[HSE06 ΔSCF on r2SCAN+rVV10 geometries] OH-terminated β-Ga₂O₃(010) with 5.8 terminal and 5.8 bridging hydroxyls per nm², Ga atom (in C2H6GaO; bonded to O and C, and to 2 O of the surface) of the adsorbed product of the step O-GaMe2* + N2O → O-GaMe(OMe)* + N2 (earlier: GaMe3 binds at O-H and loses Me as CH4), 0.73 nm⁻² coverage (remark: its lab check passed, but had no case like this; its calibration, in a metal, may not carry over; the product may have lower forms): Ga 2p3/2 BE (vs. E_vac of the adsorbate-free surface, one-point calibration to experiment) = 1123.16 eV